First-principles data

We ran PBEsol on a (11-20)-oriented surface of trigonal LaLuO3 (lanthanum lutetium oxide) (space group P3m1) (5.6 Å slab) (remark: doubtful: it includes the strain energy of another functional's geometry) and found that its surface energy σ is 1.29 J m⁻². When the (010) surface of FeB-type HfSi (space group Pnma) (3.8 Å film) is calculated with PET-MAD-S 1.6 (machine-learned potential), the surface energy σ is 2.00 J m⁻². When a (11-20)-oriented surface of trigonal ZnGeN2 (zinc germanium nitride) (space group P3m1) (4.8 Å slab) is calculated with PBEsol (remark: doubtful: it includes the strain energy of another functional's geometry), the surface energy σ is 1.38 J m⁻². We ran PET-OMat-S (machine-learned potential) on a (100)-oriented tetragonal In3P2As surface (space group I-4m2) (6.4 Å slab) and found that its surface energy σ is 0.56 J m⁻².